crystal & space group & system & method & remark & result \\
\hline
amorphous SiO$_{2}$ surface with an OH density of 4.1 nm⁻² & - & reaction O-H* + MoCp2H2 → O-MoH(C5H5)2* + H2 (MoCp2H2 = bis(cyclopentadienyl)dihydridomolybdenum), at a gas pressure of 10 Pa, in a 1.45 nm² simulation cell & transition-state theory on rev-vdW-DF2//r2SCAN+rVV10 & this method missed its lab check on sticking probabilities; a higher saddle may lie on the way; one patch of a glass that a learned potential made; the adsorbed and transition states count from slightly different forms of the surface; the reference surface relaxed to a lower form; the slab has a lower form; the surface rearranged as it relaxed & Arrhenius activation energy for reaction from the adsorbed state (250 °C) 1.30 eV; log10(k/s⁻¹) from the adsorbed state at 250 °C 0.5 \\
Nb(110) with 3.3 F per nm² on its terrace & - & etch step *NbO + *F → NbOF(g) (the Nb is an adatom, and takes F from the terrace), 1.23 nm² cell & rev-vdW-DF2//r2SCAN+rVV10 & not checked against measurements; its electronic state is in doubt & reaction energy with the adsorbed products as the final state 0.09 eV; ΔE$_{r}$ to the lowest-energy adsorbed product found -0.33 eV \\
iridium & No. 225 & C bound to a monovacancy, C with 5 neighboring Ir, incl. vacancy formation, μ_C from diamond & RPBE on rescaled r2SCAN geometries & not checked against measurements & solution energy without ZPE correction 2.93 eV \\
isolated Se⁰–Xe⁰ atom pair & - & most stable electronic state found & scalar-relativistic r2SCAN & - & HOMO level at 2.2 Å separation -5.30 eV; HOMO level at 2.4 Å separation -5.37 eV; HOMO level at 2.6 Å separation -5.45 eV; HOMO level at 2.8 Å separation -5.58 eV; HOMO level at 3 Å separation -5.66 eV; HOMO level at 3.25 Å separation -5.76 eV \\
SiBrI adsorbed on Si-terminated HfSi(210) (axes b < c < a) & - & - & optB88-vdW//rev-vdW-DF2 & the same calculation in rev-vdW-DF2 missed its lab check & formation energy with HBr(g), SiH$_{4}$(g), HI(g) and H$_{2}$(g) as reference species -3.21 eV \\
the reaction Ta(NH2)I3* → Ta(HI)(NH)I2* on N-terminated ε-TaN(10-11) & - & - & r2SCAN+rVV10//rev-vdW-DF2 & the same calculation in rev-vdW-DF2 missed its lab check; the barrier may be far too high, as the path may not begin at the reactant's lowest pose; only an estimate, as no saddle converged & activation energy from the adsorbed reactant 1.92 eV \\
c-boron arsenide & - & beryllium at the boron position, defects of charge -1, ignoring scattering from mobile carriers & r2SCAN + T-matrix and Boltzmann transport & this method missed its lab check on dopants that give free carriers & critical defect concentration for a 10% drop in κ$_{L}$ at 300 K 1.6e+18 cm⁻³; critical defect concentration for a 50% drop in κ$_{L}$ at 300 K 1.8e+19 cm⁻³ \\
freestanding HfO$_{2}$ membrane with (110) faces and 6 cation layers, derived from the tetragonal P42/nmc polymorph & - & hkl for a 3.6 × 3.6 × 5.2 Å cell, ε$_{biax}$ = -1.5%, bare & one-shot HSE06 on r2SCAN+rVV10 orbitals and geometries & not checked against measurements; it may have no barrier to the lower form; only metastable; the k-mesh can miss a band edge & IP (average of both sides) 8.50 eV; mean of the top- and bottom-surface EAs 3.16 eV; calculated energy gap (counting any surface states) 5.34 eV \\
sinoite (disilicon dinitride oxide) & - & boron at the silicon position, charge -1, C1 symmetry, local vibrational mode: the 2nd highest of 3, mostly of atoms other than the defect's B, in a phonon gap & r²SCAN & - & fraction of the mode's kinetic energy on one N atom 1.60 Å from the defect B atom 0.36; fraction of the mode's kinetic energy on one N atom 1.61 Å from the defect B atom 0.22; kinetic energy distribution (KED) fraction for the B atom in the defect 0.09; fractional contribution of a nearby silicon atom to the kinetic energy of the mode (greater of 2 such contributions) 0.06; modal KE fraction (nearby Si, lower value of 2) 0.05 \\
dihafnium silicide & No. 140 & 0.2 at% Si above stoichiometry & PBEsol + transition-state theory with r2SCAN vibrations & the same calculation in r2SCAN missed its lab check on diffusion in compounds; a lower path may exist & diffusion activation energy Q of Si in the c direction at 300 °C (net atomic transport, not tracer) 3.21 eV; log10 of the mass-transport (non-tracer) diffusion coefficient of Si along the c axis in cm²/s at 100 °C -45.9; log10 of the mass-transport (non-tracer) diffusion coefficient of Si along the c axis in cm²/s at 300 °C -30.8; log10 of the mass-transport (non-tracer) diffusion coefficient of Si along the c axis in cm²/s at 400 °C -26.6 \\
diamond cubic Si & Fd-3m & Te on Si's site next to interstitial F, charge +1, C3v symmetry, local vibrational mode: the only one, mainly a stretch of Si-F & r²SCAN & - & kinetic energy distribution (KED) fraction for the F atom in the defect 0.61; fractional contribution to the mode kinetic energy from a Si neighbour 1.70 Å away from the F of the defect 0.34; angle between ⟨111⟩ and the displacement of the defect F atom 0 deg \\
β-silicon nitride & - & interstitial hydrogen, in the q = +1 charge state & HSE & - & shortest H–N interatomic distance 1.07 Å; radial force constant of the shortest H–N pair 20.9 eV/Å²; distance between H and its 2nd closest neighboring N atom 1.63 Å; k$_{stretch}$(H–N) for the 2nd closest N atom to H -2.5 eV/Å²; H-Si bond length (3 nearest Si atoms) 2.19 Å; stretching force constant between hydrogen and each of its 3 nearest silicon atoms 3.3 eV/Å² \\
second transition state in the aqueous cleavage of the Si-O bond of Si(CH3)(OH)2-OSiH3 (a cluster model of a low-k organosilicate) by water (helped by H3PO4) & - & 3 further explicit waters, etchant at 1 mol/L, associative path; at this point: Si-O breaks and 2 H transfers & B3LYP-D4/C-PCM & - & Si(central)–O(leaving) bond length 1.932 Å; imaginary-mode frequency ν$_{i}$ (magnitude) 534 cm^-1 \\
copper & No. 225 & N bound to a monovacancy, vacancy creation plus N insertion beside 5 Cu, NH$_{3}$ dissociating to supply N and give off H$_{2}$ & PBEsol on rescaled r2SCAN geometries & not checked against measurements & solution energy without ZPE correction 3.97 eV; E$_{sol}$ incl. r2SCAN ZPE 3.54 eV \\
interstitial O at the coincidence interface of B20 CoSi(001) with two sheets of graphene & - & one solute atom per 0.77 nm², matched at 4:15 surface cells, rotated by 15°, graphene strained by 0.8% and -3% & rev-vdW-DF2 & the same calculation in r2SCAN missed its lab check; an idealized interface, with no sites tried inside the graphene; the interface was relaxed in a higher electronic state & free-surface minus interface segregation energy per solute atom (Rice-Wang, negative = embrittling), with the solute on the CoSi fracture surface -0.27 eV \\
gas-phase dissociative electron attachment e⁻ + nPrNH2 → nPr⁻ + NH2 & - & parent molecule: propylamine & ωB97M-V//ωB97X-D3(BJ) & not checked against measurements & 0 K thermochemical threshold energy 3.68 eV \\